Calculated properties

[PBEsol] GeNi₂Si [Pmm2] (remark: without LO-TO splitting): highest Γ-point phonon frequency = 369 cm^-1
[MACE-MPA-0 (machine-learned potential)] Ga₂InO₆Sc [R3]: formation enthalpy = -2.31 eV atom⁻¹
[PBE] Co₃GeNiSi₃ [R3], neutral germanium-site vacancy (V_Ge), 32 atoms per supercell, pure elements as reference (remark: doubtful: it includes the strain energy of another functional's geometry): formation energy E_f = 0.41 eV
[r2SCAN] CoNi₂Si₆ [I4/mmm], (100) surface plane, 3.8 Å thick film: DOS near EF (about ±0.2 eV) = 0.479 states/eV per atom
[PBEsol+D3(BJ)] BiSbSe₂Te [R3m]: harmonic average of the effective mass of holes over crystal directions = 0.116 m_0
[LDA] Ge₂O₈RuTi [Imm2]: maximum spin magnetic moment on a single atom = 0.795 μB
[PBE+D3(BJ)] PtSeTe [P3m1], sheet, 1 layer: formation enthalpy = -0.17 eV atom⁻¹
[PBEsol] theta-Al2O3 [C2/m], neutral O vacancy (site 3 of 3), 30-atom cell: mean radial shift ⟨Δr⟩ of the defect's first neighbours (negative if inward) = -0.030 Å, max. displacement of host atoms = 0.203 Å
[PBE] AlGaNP [P3m1], with -1% equibiaxial strain parallel to (0001) in the ordered crystal's frame: calculated energy gap between occupied and unoccupied states = 0.000 eV
[PBEsol] HfSb₆Sr [P4/mmm]: DOS near EF (about ±0.4 eV) = 0.617 states/eV per atom
[PBE] N₂TiZr [R-3m]: lattice parameter along the a axis = 3.140 Å, lattice constant c = 15.30 Å, volumetric mass density = 6.372 g/cm³, avg. NN distance rNN = 2.194 Å, shortest interatomic contact = 2.170 Å
[HSE06] MoSTe, Bi substituting for Te in a sheet, 1 in 12 (remark: doubtful): ionisation energy = 6.13 eV
[PBEsol] LiVF3 [R3c]: maximum spin magnetic moment on a single atom = 2.679 μB
[WC] simple cubic germanium, (111) surface plane, 9.2 Å thick film: work function φ = 4.47 eV; vs measured: Ge (Fd-3m): work function 4.8 eV (single crystal, (111) face, photoelectric)
[HSE06] Al2AsSb [P3m1], (11-20) surface, 12.5 Å film: calculated bandgap energy = 1.63 eV
[PBEsol] tetragonal dicopper sulfide, (001) surface plane, 5.2 Å thick film: conduction band minimum below the vacuum level = 3.58 eV; vs measured: Cu2S (phase not stated): electron affinity 4.3 eV